DFT results

a-InGaZnO4 (low density, 4.75 g/cc), O atom (neighbours Ga at 1.91 Å (which has 4 O), In at 2.05 Å (5 O), In at 2.25 Å (5 O), In at 2.65 Å (6 O)), non-defective cell, melt-quench realization 2 by LAK ΔSCF on r²SCAN geometries (remark: not checked against measurements; a learned potential made the glass) -> ΔEB(O 1s) with respect to the pristine-film O average -0.02 eV